Calculated properties

| crystal | symmetry | system | functional | calculated direct band gap [eV] |
|---|---|---|---|---|
| SrPbTi2O6 | #121 | +0.5% isotropic strain within the (001) plane | GGA-PBEsol | 1.946 |